Simulation summary

Q: What does harmonic transition-state theory on r2SCAN+rVV10//rev-vdW-DF2 give for the reaction Si2H6* → SiH3SiH2* + H* on Mo(321) precovered with 7.2 Cl per nm² (1.11 nm² cell) (remark: the same calculation in rev-vdW-DF2 missed its lab check on clean surfaces' barriers; the layer rearranges into a higher form than its reference, and a lower one may exist; an adsorbed state may be short-lived; it may split as it lands)?
A: The log10(k_1/s⁻¹), forward step, T = 200 °C is 11.9, the log10(k_1/s⁻¹), forward step, T = 300 °C is 12.1 and the log10(k_1/s⁻¹), forward step, T = 400 °C is 12.2.